Simulation summary

Compound  Space group  Case  Method  Result  measured
rock-salt lead telluride  Fm-3m, #225  -  GGA-PBEsol  ν_VRH 0.247; longitudinal sound velocity v_l (polycrystalline) 3.127 km s⁻¹; transverse sound velocity v_t of the polycrystalline aggregate 1.811 km s⁻¹; Debye characteristic temperature from elastic data 185.8 K  Poisson's ratio = 0.28 (300 K, from measured sound speeds, ultrasonic pulse-echo), longitudinal speed of sound = 2910 m/s, or 2.91 km/s (300 K, ultrasonic pulse-echo), transverse speed of sound = 1559 m/s, Debye temperature = 130 K (calorimetric, average over 20-260 K)
sulvanite Cu3NbTe4  P-43m, #215  -  GGA-PBEsol  ν_VRH 0.232; longitudinal sound velocity v_l (polycrystalline) 3.233 km s⁻¹; transverse sound velocity v_t of the polycrystalline aggregate 1.911 km s⁻¹; Debye characteristic temperature from elastic data 215.1 K  -
Al1 B1 N1 P1  P3m1, #156  +1% [11-20] uniaxial strain  GGA-PBEsol  ν_VRH 0.221; longitudinal sound velocity v_l (polycrystalline) 10.33 km s⁻¹; transverse sound velocity v_t of the polycrystalline aggregate 6.185 km s⁻¹; Debye characteristic temperature from elastic data 902.7 K  -
beta-mercury sulfide  -  -  PET-OMAD-S (machine-learned potential)  ν_VRH 0.388; longitudinal sound velocity v_l (polycrystalline) 3.183 km s⁻¹; transverse sound velocity v_t of the polycrystalline aggregate 1.362 km s⁻¹; Debye characteristic temperature from elastic data 156.0 K  HgS (cinnabar, P3121): longitudinal speed of sound = 2.4 km/s, transverse speed of sound = 1.27 km/s; HgS (phase not stated): Debye temperature = 152 K (calorimetric, extrapolated to 0 K)
rock-salt ScN  Fm-3m  -  GGA-PBEsol  ν_VRH 0.190; longitudinal sound velocity v_l (polycrystalline) 9.950 km s⁻¹; transverse sound velocity v_t of the polycrystalline aggregate 6.152 km s⁻¹; Debye characteristic temperature from elastic data 904.9 K  Debye temperature = 721 K
B1 sodium chloride  -  -  DFT-LDA  ν_VRH 0.267; longitudinal sound velocity v_l (polycrystalline) 4.878 km s⁻¹; transverse sound velocity v_t of the polycrystalline aggregate 2.750 km s⁻¹; Debye characteristic temperature from elastic data 333.3 K  Poisson's ratio = 0.25 (298 K), longitudinal speed of sound = 4550 m/s (halite), transverse speed of sound = 2.605 km/s (rock salt, 297 K, Hill average from single-crystal constants, resonance), Debye temperature = 300 K (calorimetric)
B2 PdCu  Pm-3m  -  GGA-PBE  ν_VRH 0.367  -
Mo3 Ti1  Cmmm, #65  -  GGA-PBEsol  ν_VRH 0.322; longitudinal sound velocity v_l (polycrystalline) 6.260 km s⁻¹; transverse sound velocity v_t of the polycrystalline aggregate 3.211 km s⁻¹; Debye characteristic temperature from elastic data 430.7 K  -